Task: estimate the r2SCAN meta-GGA result for PrAgGa (Imm2).
Answer: Pr d-orbital density of states at the Fermi level 0.96 per eV per Pr atom